hydroxylated α-quartz SiO2(0001) surface with a geminal silanol density of 9.7 OH/nm², etch step (*O)SiF3 + HF(g) + NH3(g) → *OH + NH3(g) + SiF4(g) (HF breaking the last Si-O back bond, with NH3 as the proton's relay; once the site has reacted with 1 HF), periodic surface cell, 1.44 nm² in area / r²SCAN+rVV10 (remark: this method missed its lab check on barriers; a barrierless path may exist; a lower path may exist) / activation energy from an intermediate 1.33 eV / apparent activation barrier relative to the separated reactants -0.59 eV / reverse barrier from an intermediate 0.89 eV / overall activation energy with desorption included, taken as the largest climb from any state to a later one 1.70 eV